Calculated properties

At the LDA level, SnZrCu2 (P63/mmc, no. 194) shows a ρ_calc of 8.75 g cm⁻³ and a density of states at the Fermi level of 0.22 per eV per atom.
According to r²SCAN, InBi (P4/nmm) has a ρ_calc of 8.50 g cm⁻³, a formation energy with respect to competing phases of 59 meV atom⁻¹, an atomization energy per atom of 2.37 eV atom⁻¹ and a density of states at the Fermi level of 0.25 per eV per atom.
According to r²SCAN, Zn3Cu (Cmcm, no. 63) has a ρ_calc of 8.18 g cm⁻³, a formation energy with respect to competing phases of 15 meV atom⁻¹, an atomization energy per atom of 2.14 eV atom⁻¹ and a density of states at the Fermi level of 0.21 per eV per atom.
At the r²SCAN level, ScLiRb2F6 (Fm-3m, no. 225) shows a ρ_calc of 3.90 g cm⁻³, a formation energy with respect to competing phases of -7 meV atom⁻¹ and an atomization energy per atom of 4.84 eV atom⁻¹.
According to r²SCAN, TlLi2CsI4 (P-4m2, no. 115) has a ρ_calc of 4.68 g cm⁻³, a formation energy with respect to competing phases of 27 meV atom⁻¹ and an atomization energy per atom of 2.67 eV atom⁻¹.
At the GGA-PBE level, NiScAsH (P3m1, no. 156) shows a ρ_calc of 5.95 g cm⁻³, a formation energy with respect to competing phases of -5 meV atom⁻¹, an atomization energy per atom of 4.30 eV atom⁻¹ and a density of states at the Fermi level of 0.25 per eV per atom.
At the r2SCAN+D4 level, NbSeBr3 (P63/m) shows a ρ_calc of 3.64 g cm⁻³ and a formation energy with respect to competing phases of 190 meV atom⁻¹.
According to r2SCAN+rVV10, AgK2PBr6 (R-3, no. 148) has a ρ_calc of 3.97 g cm⁻³, a formation energy with respect to competing phases of 47 meV atom⁻¹ and an atomization energy per atom of 2.74 eV atom⁻¹.
At the r2SCAN+D4 level, SbO2H (Cmc21, no. 36) shows a ρ_calc of 4.41 g cm⁻³ and a formation energy with respect to competing phases of 177 meV atom⁻¹.
At the r²SCAN level, Pb2RhZr6 (P-62m, no. 189) shows a ρ_calc of 8.74 g cm⁻³, a formation energy with respect to competing phases of -12 meV atom⁻¹, an atomization energy per atom of 5.46 eV atom⁻¹ and a density of states at the Fermi level of 0.96 per eV per atom.
At the r²SCAN level, MoW2Cs6O12 (C2/m, no. 12) shows a ρ_calc of 4.93 g cm⁻³, a formation energy with respect to competing phases of 2 meV atom⁻¹ and an atomization energy per atom of 5.19 eV atom⁻¹.
According to rev-vdW-DF2, PbBi2PdSe4 (R-3m) has a ρ_calc of 8.28 g cm⁻³, a formation energy with respect to competing phases of 92 meV atom⁻¹ and a density of states at the Fermi level of 0.03 per eV per atom.
According to r²SCAN, TlEr7 (Fm-3m, no. 225) has a ρ_calc of 9.70 g cm⁻³ and a density of states at the Fermi level of 0.454 per eV per atom.
At the r2SCAN+rVV10 level, HfNd3As5 (P63/mcm, no. 193) shows a ρ_calc of 7.99 g cm⁻³, a formation energy with respect to competing phases of 96 meV atom⁻¹ and a density of states at the Fermi level of 0.25 per eV per atom.
In the lab, NbLaO4 (monoclinic, C2/c) shows a density of 5.906 g/cm³ (powder, X-ray density, XRD unit cell). At the r²SCAN level, NbLaO4 (Cmc21, no. 36) shows a ρ_calc of 5.98 g cm⁻³, a formation energy with respect to competing phases of 33 meV atom⁻¹ and an atomization energy per atom of 7.01 eV atom⁻¹.
According to r²SCAN, SrZn2As2 (P-3m1) has a ρ_calc of 5.47 g cm⁻³, a formation energy with respect to competing phases of -91 meV atom⁻¹ and an atomization energy per atom of 2.91 eV atom⁻¹.
According to r2SCAN+rVV10, WCaP2 (P63/mmc, no. 194) has a ρ_calc of 6.60 g cm⁻³, a formation energy with respect to competing phases of 61 meV atom⁻¹, an atomization energy per atom of 5.23 eV atom⁻¹ and a density of states at the Fermi level of 0.06 per eV per atom.
At the r²SCAN level, Na2Lu2B2TeO10 (P21/c) shows a ρ_calc of 5.91 g cm⁻³, a formation energy with respect to competing phases of -27 meV atom⁻¹ and an atomization energy per atom of 5.80 eV atom⁻¹.
At the r²SCAN level, InPt3Sc2 (P-3m1, no. 164) shows a ρ_calc of 12.38 g cm⁻³, a formation energy with respect to competing phases of -3 meV atom⁻¹, an atomization energy per atom of 5.71 eV atom⁻¹ and a density of states at the Fermi level of 0.47 per eV per atom.
At the r²SCAN level, LaB5O9 (P21/c) shows a ρ_calc of 3.75 g cm⁻³, a formation energy with respect to competing phases of -15 meV atom⁻¹ and an atomization energy per atom of 6.89 eV atom⁻¹.
At the r²SCAN level, LaCd (Pmma) shows a ρ_calc of 6.96 g cm⁻³, a formation energy with respect to competing phases of -32 meV atom⁻¹ and a density of states at the Fermi level of 0.99 per eV per atom.
At the r²SCAN level, Re2NaO6 (Fm-3m, no. 225) shows a ρ_calc of 7.48 g cm⁻³, a formation energy with respect to competing phases of 29 meV atom⁻¹, an atomization energy per atom of 5.53 eV atom⁻¹ and a density of states at the Fermi level of 0.25 per eV per atom.
At the r2SCAN+U level, CrCuO2 (R-3m, no. 166) shows a ρ_calc of 5.62 g cm⁻³ and a formation energy with respect to competing phases of -53 meV atom⁻¹.
At the r²SCAN level, Al2IrRh (Fm-3m, no. 225) shows a ρ_calc of 10.88 g cm⁻³, a formation energy with respect to competing phases of -3 meV atom⁻¹, an atomization energy per atom of 6.04 eV atom⁻¹ and a density of states at the Fermi level of 0.29 per eV per atom.
At the r²SCAN level, Ba2PtIrN2 (C2/m) shows a ρ_calc of 8.28 g cm⁻³, a formation energy with respect to competing phases of 184 meV atom⁻¹, an atomization energy per atom of 4.97 eV atom⁻¹ and a density of states at the Fermi level of 0.50 per eV per atom.
According to r²SCAN, In2Hg2PdCa (Pmma, no. 51) has a ρ_calc of 9.34 g cm⁻³, a formation energy with respect to competing phases of 94 meV atom⁻¹, an atomization energy per atom of 2.41 eV atom⁻¹ and a density of states at the Fermi level of 0.34 per eV per atom.
According to r2SCAN+rVV10, Mo2Zr3S10 (P312, no. 149) has a ρ_calc of 4.04 g cm⁻³, a formation energy with respect to competing phases of 10 meV atom⁻¹ and an atomization energy per atom of 5.51 eV atom⁻¹.
At the r2SCAN+D4 level, CuHS (Pca21, no. 29) shows a ρ_calc of 3.58 g cm⁻³.
At the r²SCAN level, MgAu2P4 (I41/a) shows a ρ_calc of 5.80 g cm⁻³, a formation energy with respect to competing phases of 138 meV atom⁻¹ and an atomization energy per atom of 3.34 eV atom⁻¹.
At the r2SCAN+rVV10 level, SrAu2GeSe4 (I222) shows a ρ_calc of 6.84 g cm⁻³ and an atomization energy per atom of 3.76 eV atom⁻¹.
According to r²SCAN, Nb2MgB6 (P6/mmm, no. 191) has a ρ_calc of 5.41 g cm⁻³, a formation energy with respect to competing phases of 32 meV atom⁻¹, an atomization energy per atom of 6.34 eV atom⁻¹ and a density of states at the Fermi level of 0.29 per eV per atom.
At the r²SCAN level, Mo2NaS4 (Pnnm, no. 58) shows a ρ_calc of 4.21 g cm⁻³, a formation energy with respect to competing phases of 93 meV atom⁻¹, an atomization energy per atom of 4.39 eV atom⁻¹ and a density of states at the Fermi level of 0.58 per eV per atom.